Computed values

DFT-r2SCAN run on monoclinic Y5TiN6 [C2/m, no. 12] finished: K0 = 182 GPa
DFT-r2SCAN run on monoclinic SbP2O7 [P2_1/c, no. 14] finished: total magnetic moment per atom = 0.00 μB/atom